With PBEsol, we obtain for Se-site Pt (Pt_Se) (site 2 of 2) in GaSe (P-6m2) (on 1 of 16 sublattice sites) (remark: doubtful: it includes the strain energy of another functional's geometry) a substitution energy of 1.71 eV.